Calculated properties

Ca4Al6O13 [I-43m], Ti substituting for Al, 1 in 12 by DFT-r2SCAN -> lattice parameter a 8.824 Å, average bond length at the dopant site (4 nearest neighbors) 1.918 Å, relative variation of the volume per atom 0.510 %